1. lanthanum zinc oxide (La₂ZnO₄) (space group P4₂/ncm, No. 138): r²SCAN incompressibility 133 GPa
2. KNbTeO₆ (space group P-31c, No. 163): r²SCAN incompressibility 55 GPa
3. cubic BaZrO3 (space group Pm-3m): r²SCAN incompressibility 163 GPa
4. Hf2Cu2In (space group P42/mnm): r²SCAN incompressibility 131 GPa
5. MgIn7Nb8F48 (space group R-3): GGA-PBEsol incompressibility 6 GPa
6. Sc5Ru3 (space group P63/mcm): r²SCAN incompressibility 105 GPa
7. intermetallic Ba₂Ni₂Ga (space group R-3m, No. 166): r2SCAN+rVV10 incompressibility 28 GPa
8. yttrium bismuth sulfide (Y₆BiS₃) (space group P2₁/m, No. 11): r²SCAN incompressibility 71 GPa
9. copper tantalum niobium telluride (Cu₆TaNbTe₈) (space group P-4m2, No. 115): r2SCAN+rVV10 incompressibility 38 GPa
10. rhenium gallium arsenide (ReGa₂₆As₂₇) (space group F-43m, No. 216): r²SCAN incompressibility 73 GPa
11. TiAl2Si (space group I4/mmm): r²SCAN incompressibility 125 GPa
12. wurtzite-stannite Ag₂HgGeS₄: r²SCAN incompressibility 58 GPa
13. intermetallic MgTi₃Ni₄ (space group R-3m, No. 166): r²SCAN incompressibility 144 GPa
14. hafnium aluminum nitride (Hf₃AlN) (space group Cmcm, No. 63): r2SCAN+rVV10 incompressibility 166 GPa; vs lab value: Hf3AlN (phase not stated): bulk modulus 149 GPa (ceramic)
15. europium thiosilicate (space group P2₁/m, No. 11): r²SCAN incompressibility 40 GPa
16. thulium orthochromite (space group Pnma, No. 62): r2SCAN+U+rVV10 incompressibility 221 GPa
17. intermetallic LaAu₆Ga₄ (space group P-6m2, No. 187): r²SCAN incompressibility 114 GPa
18. RbBi3O4I2 (space group Amm2): r²SCAN incompressibility 36 GPa
19. intermetallic Ba₂Mg₁₆Ga (space group C2/m, No. 12): r²SCAN incompressibility 34 GPa
20. AgCuCdSiSe₄ (space group Pc, No. 7): r2SCAN+rVV10 incompressibility 62 GPa
21. yttrium molybdenum fluoride (YMoF₆) (space group R-3, No. 148): r2SCAN+U incompressibility 6 GPa
22. platinum tin oxide (PtSn₁₁O₂₄) (space group Pmmm, No. 47): r²SCAN incompressibility 212 GPa
23. copper indium gallium telluride (Cu₂InGaTe₄) (space group I-4, No. 82): r²SCAN incompressibility 52 GPa
24. titanium tantalum nitride (Ti₇TaN₈) (space group Fm-3m, No. 225): r²SCAN incompressibility 303 GPa